Simulation summary

an antiparallel bilayer of MgBr2 in AbC AcB stacking, sites lettered from the bottom, anions in capitals by rev-vdW-DF2 (remark: not checked against measurements) => valence band maximum relative to the vacuum above -7.488 eV, conduction band minimum relative to the vacuum above -2.945 eV
bilayer of PtSSe (Se-Pt-S from the bottom) on H-MoTe2 in AbA CaB stacking, bottom-up stacking notation, uppercase anions, strained into a commensurate 1×1 cell by r2SCAN+rVV10 (remark: not checked against measurements) => valence band maximum relative to the vacuum above (at K) -5.914 eV, share of the valence band maximum on layer 1 from the bottom 99 %, share of the valence band maximum on layer 2 from the bottom 1 %, conduction band minimum relative to the vacuum above (at 0.73 of the way from Γ to K) -4.953 eV, share of the conduction band minimum on layer 1 from the bottom 8 %, share of the conduction band minimum on layer 2 from the bottom 92 %